DFT results

| Formula | Space group | Theory | Mixing enthalpy with respect to R3m HfSHBr and R3m HfTeHBr [meV/atom] |
|---|---|---|---|
| Hf4Te3SH4Br4 | #160 | rev-vdW-DF2 | 3.075 |
| Hf2TeSH2Br2 | #6 | r²SCAN+D3(BJ) | 3.991 |